adsorbate-free GaAs(110), etch step *Ga + *AsH2 + HF(g) → *Ga-F + AsH3(g) (HF turning AsH2 into AsH3; once the site has reacted with 2 HF), 1.35 nm² surface cell; HSE06-D3(BJ)//r²SCAN+rVV10 (remark: its k-points omit Γ, so the gap may be too wide); bottom of the slab's unoccupied states relative to vacuum at the end of the step, with any evolved gas removed: -4.11 eV
O-covered Rh(111) at a coverage of 8.0 O atoms/nm², starting from the clean surface, removal of one surface atom as RhO2(g), 0.75 nm² surface cell; r²SCAN+rVV10 (remark: not checked against measurements; an upper bound; r2SCAN+rVV10's magnetism here may be an artefact); lowest-energy removal cost among the sites examined, any ligands taken off the surface: 6.74 eV
a-In-Zn-O (cation ratio In:Zn = 2:1), O atom (bonded to 2 In and 2 Zn; 2.75 Å from the defect) at an O vacancy holding two H (charge +2; as one H on metal and a hydroxyl; the missing O was bonded to 3 In and 1 Zn; nearest metals In at 2.1 Å, In at 2.1 Å, In at 2.6 Å, Zn at 2.9 Å and In at 3.2 Å); r2SCAN (remark: such values missed their lab check; a learned potential made the glass); nuclear quadrupole coupling constant C_Q of ¹⁷O: -2.15 MHz; electric field gradient asymmetry parameter: 0.60
otherwise H-covered Si(110), band of the bend of SiH bonded to three Si (4 modes per cell) beside the reacting site before the step SiH2Cl2(g) → SiHCl2* + H* (at two bonded surface atoms (bare Si and bare Si)), 1.3 nm² cell; PBEsol (remark: not checked against measurements); IR band intensity per simulation cell (electric field along the surface normal): 1.8 km/mol
HfO2 (space group Pca21), F on O's site next to Sc on Hf's site, charge +1, spin 1/2, on the O site with 3 Hf at a mean 2.10 Å, about C1 symmetry; DD-PBE0 on HSE06 geometries (remark: a lower, rearranged state exists; the electron may be partly the host's own); total spin population on the F atoms: 0.00 electrons; total spin population on the Hf atoms: -0.03 electrons; total spin population on the O atoms: 1.04 electrons; total spin population on the Sc atoms: -0.01 electrons
Ni interstitial in a-GeO2, defect charge +1, energetically preferred site of each cell, arithmetic mean over cells; r2SCAN (remark: a learned potential made the glass); Q_B(Ni): 0.85 e; total spin magnetic moment: 1 μB
elementary step Ru(acac)2(CO)2(ads) → Ru(CH3C(O)CHC(CH2)O)(acac)(CO)2(ads) + H(ads) on NH-precovered Ru(0001) (5.7 NH/nm²), 1.59 nm² cell, acac: acetylacetonate; harmonic transition-state theory on rev-vdW-DF2 (remark: this method missed its lab check on clean surfaces' barriers; any barrier to entering the layer is left out; may be too fast, as any rise to the separated fragments isn't counted); log10 of the reactive sticking coefficient at 300 °C, neglecting site blocking by the layer: 0.0
4-cation-layer brookite TiO2(111) slab in vacuum, Miller indices referred to a 9.2 × 5.4 × 5.1 Å cell, 7 H2O adsorbed per 74 Å² surface cell on each side; r²SCAN+rVV10 (remark: not checked against measurements); avg. bond length of surface O (CN = 2): 1.86 Å; average net atomic charge (Bader) of surface oxygen with 2 cation neighbors: -1.12 e; avg. bond length of surface O (CN = 3): 1.96 Å; average net atomic charge (Bader) of surface oxygen with 3 cation neighbors: -1.18 e; average M–OH bond length for surface OH coordinated to 1 cation: 1.92 Å; avg. OH Bader charge (at the surface, bound to 1 cation): -0.61 e
silicon monovacancy near the interface of Al2O3 with the (001) face of silicon, 0.2 Å into the Si from interface 1, the upper (001) face of Si against Al2O3, at a site bonded to 2 O + 2 Si; r2SCAN (remark: one site in one model; one charge is only metastable; includes a wider rearrangement of the stack; the carrier is trapped on other atoms nearby; its rebonding leaves an atom further out short of a bond; not converged with the cell's size; the same calculation in HSE06 missed its lab check); E(-1/-2) − E_V, with E_V of Si: 1.12 eV
SiO2 on the polar faces of 4H-SiC, C vacancy (charge +2; 1.3 Å into the 4H-SiC from the interface at the Si face (0001) of 4H-SiC; nearest its centre are O at 0.3 Å, Si at 1.9 Å and Si at 2.0 Å) in a stack; PBEsol on HSE06 geometries (remark: atoms' shifts narrowly missed their lab check; one small model of the interface; atoms move off their sites); defect-induced initial-state ΔE_B(O 1s) for one atom at a distance of 0.3 Å from the defect center: 3.34 eV; defect-induced initial-state ΔE_B(Si 2p) for one atom at a distance of 1.9 Å from the defect center: 1.83 eV; defect-induced Si 2p XPS binding energy shift in the initial-state approximation for the one atom of the lower-valued of 2 types located 2.0 Å from the center of the defect: 1.59 eV; initial-state Si 2p core-level shift (CLS) in binding energy due to the defect for a single atom at 2.0 Å from its centre (higher in value of 2 inequivalent sites there): 1.66 eV; defect-induced initial-state ΔE_B(Si 2p) for one atom at a distance of 2.4 Å from the defect center: 1.62 eV; defect-induced initial-state ΔE_B(O 1s) for one atom at a distance of 2.8 Å from the defect center: 1.15 eV
Ca/Si co-substituted wurtzite GaN with cation-site fractions of 8.33% Ca and 8.33% Si, 0% biaxially strained (0001) film, disorder represented by a single Ga40Ca4Si4N48 SQS, concerted polarization flip through the flat-layered hexagonal structure; PBEsol (remark: the same calculation in r2SCAN+rVV10 missed its lab check; real films switch at far lower fields); intrinsic coercive field from max. dE/dP along the path, forward switching: 40.2 MV/cm; theoretical intrinsic coercivity from the steepest slope of the polarization-reversal path, backward: 39.1 MV/cm
monoclinic zirconium dioxide, Ta_Zr defect, charge 0, spin 1/2, about C1 symmetry, nucleus: Zr with 7 O at 2.06 to 2.27 Å, 3.47 Å from the atom with the most spin; r²SCAN on HSE06 geometries (remark: hardly checked against measurements for such a metal; the isotropic part lacks core polarization; in a test radical the isotropic part was over 25% off the all-electron value); ⁹¹Zr anisotropic hyperfine coupling constant b (A∥ = a + 2b): -0.72 MHz
tetragonal (P42/nmc) ZrO2 with Ti on 12.5% of the cation sites, clamped to the polar phase's (001) plane at 0% biaxial strain, in its own lowest orientation, one quasi-random Zr28Ti4O64 cell; r2SCAN (remark: not checked against measurements; the tetragonal cell has distorted in this method); calculated energy band gap (counting any defect levels): 3.75 eV
V_P near the Al2O3/InP(001) interface with In termination, 7.9 Å into the InP from interface 2, the lower cation-terminated (001) face of InP against Al2O3, at a site bonded to 4 In; r2SCAN (remark: one site in one model; one charge is only metastable; the same calculation in HSE06 missed its lab check); +2/+1 CTL relative to the InP VBM: -0.10 eV
orthorhombic Al3Ni (space group Pnma, no. 62), off-center C on the Al site, the 8d Al site; PBEsol + defect scattering theory (remark: not checked against measurements; another form has nearly the same energy); Δρ_0,avg/c in the dilute limit: 31.9 μΩ cm per at.%
amorphous In-Ga-Zn oxide (In:Ga:Zn = 1:3:2), O atom (bonded to 1 In, 1 Ga and 1 Zn; 2.68 Å from the defect) at an O vacancy (charge +2; the missing O was bonded to 2 In, 1 Ga and 1 Zn; nearest metals Zn at 2.2 Å, In at 2.3 Å, In at 2.3 Å, Ga at 2.9 Å and Ga at 3.2 Å); HSE06 on r²SCAN geometries (remark: such values missed their lab check; a learned potential made the glass); nuclear quadrupole coupling constant C_Q of ¹⁷O: 5.17 MHz
2H-MoSe2 (P63/mmc) with a substitutional Zr_Mo density of 6.7×10²⁰ cm⁻³ (4.17% of the Mo sublattice), bulk layered compound, periodic impurities in the neutral charge state, lattice vectors from r2SCAN+rVV10 before doping, SOC off; LAK on r²SCAN+rVV10 geometries (remark: the same calculation in HSE06 missed its lab check; the sampled k-points may miss some valleys); optical effective mass of the undoped host with the same number of holes in a jellium background: 0.993 m0; unscreened ħω_p (undoped host, same hole concentration in jellium): 1.37 eV
α-cristobalite SiO2(101) surface with 4.9 OCH3 groups per nm², etch step (*O)3Si(OCH3) + HF(g) → (*O)3SiF + CH3OH(g) (HF replacing OCH3), 1.63 nm² surface cell; r²SCAN+rVV10; vacuum-referenced highest occupied eigenvalue of the slab prior to the step: -6.72 eV; position of the slab's lowest empty level prior to reaction, with the vacuum level set to zero: -0.48 eV; out-of-plane dipole change per cell at the transition state (relative to the surface before reaction, positive outwards): 0.12 e Å
c-indium(III) oxide, P_O defect, charge state +3, P relaxed off-center, resembling an interstitial–vacancy pair, free-carrier scattering neglected; PBEsol (partly with r²SCAN force constants) + T-matrix and Boltzmann transport (remark: the same calculation in r2SCAN missed its lab check on dopants that give free carriers; the defect's scattering is probably a little low; rough, as it's largely extrapolated to long waves); lattice thermal conductivity at 300 K for a defect concentration of 1 × 10²¹ cm⁻³: 2.96 W/mK
antipolar orthorhombic (Pbca) HfO2 with Tb on 12.5% of the cation sites and compensating vacancies on 3.12% of the O sites, stress-free, one quasi-random Hf28Tb4O62 cell; HSE06 on r²SCAN+rVV10 geometries (remark: not checked against measurements); energy relative to the polar orthorhombic Pca2_1 phase: -0.7 meV per formula unit
zinc telluride, Mn_i defect; DD-RSH-CAM; closest manganese–zinc distance, charge state +2: 2.84 Å
a-Ga-Zn-O (cation ratio Ga:Zn = 2:1), Zn atom (bonded to 3 O at 1.86 to 1.90 Å), sample 8, generated by quenching, no defect introduced; LAK on r²SCAN geometries (remark: such values missed their lab check; a learned potential made the glass); QCC C_Q for Zn-67: 59.0 MHz
MgO (space group Fm-3m), Re on Mg's site, charge -1, no free-carrier scattering, 1e20 defects/cm³; HSE06 (partly with r²SCAN force constants) + T-matrix and Boltzmann transport (remark: the same calculation in r2SCAN missed its lab check on dopants that give free carriers); κ_L (300 K, defect mass perturbation only): 42.3 W/mK
Cu3Al (space group Pmmn), free-standing 0.98 nm diameter [001] nanowire, with the a axis shorter than b, 28 atoms per repeat, as Al7Cu21; PBEsol on rescaled r²SCAN geometries (remark: this method missed its lab check on elements' work functions); work function: 4.50 eV
cubic boron nitride, V_B-Si_B, charge +1, spin 3/2, about Cs symmetry, nucleus: N with 3 B at 1.53 Å, with the most spin; HSE06; a_iso(¹⁴N): 16.4 MHz; ¹⁴N anisotropic hyperfine constant b (A∥ = a + 2b): 12.3 MHz; ¹⁴N nuclear quadrupole coupling constant: 2.92 MHz; asymmetry parameter η: 0.03; integrated spin magnetization in the atom's Voronoi volume: 0.701 electrons; s-projected spin magnetization within the atom's PAW sphere: 0.027 electrons
tetragonal SrTiO3 (space group I4/mcm), Cr on Ti's site, charge 0, spin 1, about C1 symmetry; PBEsol on HSE06 geometries (remark: some of the distortion may be the host's own); total spin population on the Cr atoms: 1.73 electrons; total spin population on the O atoms: 0.13 electrons; total spin population on the Sr atoms: 0.01 electrons; total spin population on the Ti atoms: 0.12 electrons
β-ZrF4(-111) surface, ligand transfer F* + HCOOH → HCOO* + HF, which hands HCOO to a top Zr atom (originally bonded to 6 F), 1.80 nm² surface cell; r²SCAN+rVV10 (remark: the saddle may be that of another motion); q_TS(Zr) of the reacting atom (Bader): 2.87 e; q_TS(F) of the reacting atom (Bader): -0.74 e; q_TS(H) of the reacting atom (Bader): 0.75 e
ScF3(100) at its fivefold site, reaction Sc* + en(g) → Sc(en)* (en = ethylenediamine) at a top Sc atom (originally bonded to 5 F), 1.62 nm² cell; ωB97M-V//r²SCAN+rVV10 (remark: not checked against measurements; includes a rearrangement of the surface); energy of reaction for ligand uptake: -2.55 eV
amorphous InGaZn4O7 capped with amorphous HfO2, O atom (bonded to 3 Hf at 2.03 to 2.19 Å; 3.1 Å from the defect's centre; 3.4 Å into the amorphous HfO2 from the interface) at an O vacancy with added H (charge +3; 5.1 Å into the amorphous HfO2 from the interface) in a stack; PBEsol ΔSCF on HSE06 geometries (remark: atoms' shifts narrowly missed their lab check; one small model of the interface; includes a wider rearrangement of the stack; atoms move off their sites; the passivant doesn't stay bonded at the defect; the defect has rebonded away from its first site); O 1s XPS peak shift toward higher binding energy from the average position inside the amorphous HfO2 before the defect is introduced: 0.58 eV; initial-state component of the O 1s binding-energy shift, referenced to the average peak position inside the pristine a-HfO2: 0.58 eV; O 1s final-state shift, referenced to the mean peak position in the interior of the pristine amorphous HfO2: 0.00 eV
buckled-dimer Si0.5Ge0.5(100)p(2×2) surface without adsorbates, Xe atom (no bond to the surface) of reacted XeF2 (split into Xe (with no bond to the surface) and 2 × F (on Si)), surface coverage 0.82 nm⁻²; HSE06 ΔSCF on r²SCAN+rVV10 geometries (remark: its lab check passed, but had no case like this; one random arrangement of the alloy; other products may be lower); Xe 3d5/2 binding energy (referenced to the vacuum level of the adsorbate-free surface, calibrated to one measured line): 675.26 eV
C-type yttria, Sc_Y defect, lowest formation energy configuration for each q; HSE06 (remark: not checked against measurements); change in defect formation energy at -1.5% volumetric strain under hydrostatic deformation, charge state 0: -111 meV; change in defect formation energy at +1.5% volumetric strain under hydrostatic deformation, charge state 0: 106 meV; change in defect formation energy at -2% biaxial strain in the (001) plane, most favorable orientation, charge state 0: -150 meV; change in defect formation energy at +2% biaxial strain in the (001) plane, most favorable orientation, charge state 0: 144 meV; strain-induced shift in formation energy for the lowest-energy defect orientation, uniaxial stress along [110], -1% strain, q = 0: -39 meV; strain-induced shift in formation energy for the lowest-energy defect orientation, uniaxial stress along [110], +1% strain, q = 0: 20 meV
a-In-Ga-O (cation ratio In:Ga = 1:1), O atom (bonded to 2 In and 1 Ga; 3.96 Å from the defect) at an O vacancy (charge 0; the missing O was bonded to 3 Ga; nearest metals Ga at 1.4 Å, Ga at 1.9 Å, Ga at 2.3 Å, In at 3.4 Å and Ga at 3.7 Å); r2SCAN (remark: not checked against measurements; a learned potential made the glass; with the core hole its sign may differ); initial-state ΔBE(O 1s) vs. the O mean in the defect-free film: -0.03 eV; O 1s BE shift (initial state only, same atom, defective minus pristine): -0.12 eV